GGA-PBEsol run on hexagonal close-packed Tc, at p = 10 GPa finished: density of states within about 0.2 eV of the Fermi level = 0.966 states/eV per atom, mean Fermi velocity = 5.576 10⁵ m/s, melting point = 2742 K [observed: Tc (P63/mmc) at ambient pressure: melting point 2200 °C]